PdBa5Se4 (I4/mmm) was studied in r²SCAN+rVV10, where its elastic constant (C11) equals 66.5 GPa, its elastic constant (C12) equals 37.6 GPa, its elastic constant (C13) equals 13.1 GPa, its elastic constant (C33) equals 89.0 GPa, its elastic constant (C44) equals 15.1 GPa and its elastic constant (C66) equals 38.8 GPa.
Within DFT (r2SCAN), MoWErNaO8 (I-4) is found to have a field gradient Vzz (Na) of -0.31 ×10²¹ V/m², a field gradient's asymmetry (Na) of 0.00, a quadrupole coupling size (Na) of 0.768 MHz, a highest NQR line (Na) of 0.384 MHz, a field gradient Vzz (W) of 5.20 ×10²¹ V/m² and a field gradient's asymmetry (W) of 0.00.
CuCoBrCl3 (P1) was studied in hybrid DFT (HSE06), where its sizes of the largest moments within atomic spheres (Co) equals 2.62 μB, its sizes of the largest moments within atomic spheres (Cu) equals 0.65 μB, its sizes of the largest moments within atomic spheres (Br) equals 0.12 μB and its sizes of the largest moments within atomic spheres (Cl) equals 0.11 μB.
Within DFT (r2SCAN), In2Zn15Sr2 (R-3m) is found to have a plasma frequency of 4.22 eV, a rms Fermi velocity of 7.47 ×10⁵ m/s, a resistivity times mean free path of 22.0 ×10⁻¹⁶ Ω m², a lowest plasma frequency of 4.10 eV, a highest plasma frequency of 4.28 eV and a resistivity times mean free path along best axis of 21.2 ×10⁻¹⁶ Ω m².
Within DFT (r2SCAN), AuCo3Zr8 (C222) is found to have a plasma frequency of 2.16 eV, a rms Fermi velocity of 1.72 ×10⁵ m/s, a resistivity times mean free path of 19.9 ×10⁻¹⁶ Ω m², a lowest plasma frequency of 1.92 eV, a highest plasma frequency of 2.38 eV and a resistivity times mean free path along best axis of 17.2 ×10⁻¹⁶ Ω m².
Rb2Ag3Cl8 (P4/mmm) was studied in r²SCAN+rVV10, where its volume equals 26 Å³ per atom.
Within DFT (r2SCAN), ordered MgHf0.5Zr0.5Rh2 (P4/mmm) is found to have a volume of 16 Å³ per atom.
Within r²SCAN+SOC, C8F8 (I41/a) is found to have a r2SCAN gap with the coupling of 4.67 eV. As measured, C8F8 (fluorographene) has an optical gap of 3.1 eV (fluorinated graphene paper, approximate, optical transmission).
Sr2Co4GaSi3 (P4mm) was studied in DFT (r2SCAN), where its absorption of a small sphere in water (400 to 700 nm) equals 17 μm²/μm³ and its absorption of a small sphere in water (700 to 1350 nm) equals 8.2 μm²/μm³.
FeTa2 (I4/mmm) was studied in DFT (r2SCAN), where its wavelength (dip in reflectance) equals 480 nm and its reflectance (dip in reflectance) equals 55 %.
PdIr2Fe3 (P4/mmm) was studied in DFT (r2SCAN), where its resistivity times mean free path along worst axis equals 21.2 ×10⁻¹⁶ Ω m².
Within r²SCAN+U, TaMnO4 (P2/c) is found to have a distance to the next valence band of its spin of 0.56 eV.